DFT (LDA) predicts that SnGe3AsS2Cl in Pm (remark: doubtful) has an average electron effective mass of 0.28 m_e.
LAK gives Pb4 S1 Se2 Te1 in I4/mmm, tetragonal an average electron effective mass of 0.18 m_e.
DFT-PBEsol gives Ge1 N4 Si1 Sn1 in P2<sub>1</sub>/m, monoclinic an average electron effective mass of 0.28 m_e.
rVV10 predicts that Mg1 Se2 Zn1 in P6<sub>3</sub>mc, hexagonal has an average electron effective mass of 0.12 m_e.